Calculated properties

AlGa2As3 [P3m1] was studied in PBEsol, where its elastic constant C33 equals 142.5 GPa and its elastic constant C44 equals 36.88 GPa.
PtCuNi [F-43m] was studied in r²SCAN, where its lowest optical phonon at the zone centre (negative if imaginary) equals 133.6 cm⁻¹.
Within r2SCAN+rVV10, a 2D form of WSeTe is found to have a computed band gap of 1.60 eV.
Within PBEsol, MnKH3 [Pm-3m] (remark: without LO-TO splitting) is found to have a highest zone-center phonon of 1078 cm⁻¹.